HSE06 on r2SCAN geometries gives the extrinsic (extra-plane) stacking fault on (111) in cadmium selenide (F-43m, cubic) a step in an electron's potential energy across the fault (going towards the cation face) of 0.056 eV.

scalar-relativistic r2SCAN predicts that a single gas-phase pair of neutral Zn and Y atoms (lowest-lying state found, unrestricted orbitals) has an expectation value of S² (2 Å apart) of 3.76, an expectation value of S² (2.2 Å apart) of 3.76, an expectation value of S² (2.4 Å apart) of 3.76, an expectation value of S² (2.6 Å apart) of 3.76 and an expectation value of S² (2.8 Å apart) of 1.35.

r2SCAN gives an O atom (bonded to 3 In; 2.95 Å from the defect) at an O vacancy (charge +2; the missing O was bonded to 3 In; nearest metals In at 2.3 Å, In at 2.4 Å, In at 2.5 Å, In at 2.8 Å and Ga at 3.7 Å) in amorphous In-Ga mixed oxide with a molar In-to-Ga ratio of 3:1 (remark: such values missed their lab check; a learned potential made the glass) a quadrupole coupling C_Q of ¹⁷O of 3.52 MHz and a field-gradient asymmetry η of 0.42.

ωB97M-V//PBE0-D3(BJ) predicts that the gas-phase reaction Co(CO)3(NO) → Co(CO)2(NO) + CO (remark: this method missed its lab check; the functionals disagree widely; spin-contaminated) has a bond dissociation enthalpy at 298 K of 116.7 kJ/mol, a Gibbs energy of reaction at 298 K and 1 bar of 67 kJ/mol, a Gibbs energy of reaction at 500 K and 1 bar of 32 kJ/mol and a Gibbs energy of reaction at 700 K and 1 bar of -2 kJ/mol.

HSE06 predicts that substitutional sodium on the scandium site in monoclinic Al7ScN8 (Cm) (chemically ordered alloy) (remark: a charge may not be stable) has an emission width at 300 K (electron capture at charge -1) of 0.59 eV.

RPBE//r2SCAN+rVV10 gives the reaction H* + H* → H2(g) (recombinative desorption) at the two atoms of one dimer (Si-H and Si-H) on H-covered Si(001)-2×1, strained by +1.5% in its plane (2.44 nm² supercell) (remark: r2SCAN+rVV10 missed its lab check on barriers) an activation barrier of 2.53 eV and a reverse barrier (from the adsorbed products) of 0.66 eV.

RPBE//rev-vdW-DF2 gives the decomposition of adsorbed N(CH3)2 to adsorbed CH3NCH2 and adsorbed H on silicon-terminated HfSi(210) (indexed with b < c < a) (remark: not checked against measurements) a reaction energy (each species adsorbed separately) of 0.66 eV.

LAK on r2SCAN geometries gives an O atom (bonded to 2 In and 2 Zn; 3.39 Å from the defect) at interstitial H (charge +1; as a hydroxyl; nearest metals Ga at 2.3 Å, Zn at 2.6 Å, In at 2.6 Å, Zn at 3.1 Å and Zn at 3.4 Å) in low-density non-crystalline InGaZnO4 (mass density 5.24 g/cm³) (remark: such values missed their lab check; a learned potential made the glass) a quadrupole coupling C_Q of ¹⁷O of 1.71 MHz.